When TlAl3Te5 in P21 is calculated with r2SCAN meta-GGA, the density is 4.92 g/cm³, the energy above competing phases is 38 meV/atom and the cohesive energy is 3.22 eV/atom.

When ThRu4Sb2As10 in C2/m is calculated with r2SCAN meta-GGA, the density is 8.29 g/cm³, the energy above competing phases is 48 meV/atom and the cohesive energy is 4.31 eV/atom.

When Rb4BeP2 in R-3m is calculated with r²SCAN+rVV10, the shear modulus is 8 GPa and the Young's modulus is 20 GPa.

We ran r2SCAN meta-GGA on Co4SiP3 in Pm and found that its bulk modulus is 209 GPa.

When Cs2TiSnW2O8(AsO4)2 in P1 is calculated with r2SCAN meta-GGA, the formation energy is -2.11 eV per atom.

When LuAlTeO6 in P312 (temperature: 300) is calculated with r2SCAN meta-GGA, the lattice thermal conductivity in its best direction at 300 K by the Boltzmann equation in r2SCAN is 13.94 W/(m K), the mean lattice thermal conductivity with one isotope of each element at 300 K by the Boltzmann equation in r2SCAN is 13.22 W/(m K), the share of the heat-carrying phonons' scattering that is by four-phonon collisions at 300 K by the Boltzmann equation in r2SCAN is 3.1 %, the free path beyond which half of the heat is carried at 300 K by the Boltzmann equation in r2SCAN is 62.5 nm, the lattice thermal conductivity along a at 300 K by the Boltzmann equation in r2SCAN is 13.94 W/(m K) and the lattice thermal conductivity along b at 300 K by the Boltzmann equation in r2SCAN is 13.94 W/(m K).

We ran r2SCAN meta-GGA on Na2LiMgB6C6 in P312 and found that its volume is 9.6 Å³ per atom.

We ran r2SCAN meta-GGA on the (310) surface of Gd3ZnO in Pm-3m and found that its work function is 2.95 eV.